Simulation summary

Calculations on ordered W<sub>0.5</sub>Mo<sub>0.5</sub>Al (space group Cmmm) with OFR2 yield an average volume per atom of 15.1 Å^3/atom.